Simulation summary

Compound & Space group & System & Method & Result \\
\hline
AlGaRe2Si2 & P4mm & - & HSEsol & calculated bandgap energy 0.81 eV \\
Al3GaLiP3Se2 & Cmc21 & - & r²SCANh & calculated direct gap E_g^dir 2.83 eV; calculated E_g (with SOC) 2.80 eV; density ρ 3.17 g/cc; ΔE vs. competing phases 23 meV per atom \\
Bi3TlTe2I6 & C2 & temperature: 300 & Boltzmann equation in r²SCAN+rVV10 & average lattice thermal conductivity at 300 K (r2SCAN+rVV10) 0.21 W/m·K; lowest principal lattice thermal conductivity at 300 K from the phonon Boltzmann equation with r2SCAN force constants 0.15 W/m·K; r2SCAN Boltzmann-transport lattice thermal conductivity anisotropy (highest/lowest direction) at 300 K 1.92; average frequency-normalised phonon linewidth at 300 K (Boltzmann transport, r2SCAN) 4.80 %; fractional contribution of intermode tunnelling to κ_ph at T = 300 K from the phonon Boltzmann equation in r2SCAN 42.00 % \\
HfTa11C6 & P-3m1 & - & r2SCAN & cell volume per atom 14.0 A^3/atom \\